DFT results

monoclinic HfO2 (P21/c), interstitial F next to interstitial H, net spin 1 μB at charge +1 and 0 μB at charge 0
functional: HISS
remark: the host also self-traps holes; such barriers missed their lab check, and real ones can be far lower
classical capture barrier from the configuration-coordinate curves (hole capture at charge 0): 0.01 eV
Marcus capture barrier (hole capture at charge 0): 0.01 eV

monoclinic Ga2O3, manganese atom occupying a gallium lattice site, gallium site having 6 oxygen neighbours, mean distance 2.00 Å, excess of spin-up over spin-down worth 3 μB at charge +1 and 4 μB at charge 0
functional: r²SCAN
remark: the host also self-traps holes; such barriers missed their lab check, and real ones can be far lower
classical capture barrier from the configuration-coordinate curves (hole capture at charge 0): 0.14 eV
Marcus capture barrier (hole capture at charge 0): 0.10 eV

Si-I, defect pair of a tin substitutional and a silicon interstitial, overall spin moment 1 μB when the defect charge is +1, 0 μB when it is 0, metastable arrangement when it is +1
functional: r²SCAN
remark: one charge is never the lowest (negative U); it has rearranged away from the named sites; the pair isn't bound at some charges; one vibration describes it poorly; such barriers missed their lab check, and real ones can be far lower
classical capture barrier from the configuration-coordinate curves (hole capture at charge 0): 0.01 eV

bixbyite In2O3 (Ia-3), vanadium atom occupying an indium lattice site, indium site having 6 oxygen neighbours, mean distance 2.19 Å, excess of spin-up over spin-down worth 1 μB at charge +1 and 2 μB at charge 0
functional: r²SCAN
remark: one charge would lose its carrier to a band; the host also self-traps holes; from an extrapolated curve; such barriers missed their lab check, and real ones can be far lower
classical capture barrier from the configuration-coordinate curves (hole capture at charge 0): 0.35 eV
Marcus capture barrier (hole capture at charge 0): 0.39 eV